Pb2AgZnBa2 [C2/m] by SevenNet-l3i5 (machine-learned potential) => bulk modulus 33 GPa
Al2B2N3As(010) slab [Cm], 6.6 Å thin film by optB88-vdW (remark: doubtful: it includes the strain energy of another functional's geometry) => surface energy 1.1 J/m²
Cd4Ba4P4BrCl3 [R3m] by DFT-LDA (remark: doubtful: it includes the strain energy of another functional's geometry) => energy of mixing from BaCdPCl and BaCdPBr in the R3m structure 1.785 meV/atom
AuRbSeS2 [C2/c] by GGA-PBEsol (remark: doubtful) => hole mass (harmonic mean over directions) 0.705 m_e
V2Nb4C3(10-10) slab [P31m], 18.2 Å thin film by r²SCAN+rVV10 => work function 3.5 eV
Zn5Ti2Si(100) slab [Pbam], 8.2 Å thin film by rev-vdW-DF2 => density of states within about 0.2 eV of the Fermi level 0.668 states/eV per atom
Mo2CaO4 [Cmcm], neutral Mo vacancy defect, pure-element reservoirs, 42-atom supercell by AM05 (remark: doubtful: it includes the strain energy of another functional's geometry) => formation energy -1.2 eV
K2HOCl(010) slab [P21/m], 8.3 Å thin film by HISS => electron affinity 0.9 eV
Sc5S6(010) slab [C2/m], 10.9 Å thin film by r²SCAN => work function 3.3 eV
Ga4Pd8Y [C2/m] by r²SCAN => lattice constant a 10.26 Å, lattice constant b 8.784 Å, lattice constant c 5.307 Å
Ni4TiMg [F-43m] by PBEsol+DMFT => largest lasting moment of a d shell in the paramagnet 0.088 μB, largest instantaneous moment of a d shell 1.678 μB
Pd2YLa [P4/mmm], neutral H in an interstitial position, pure-element reservoirs, 32-atom supercell by GGA-PBEsol => formation energy -0.5 eV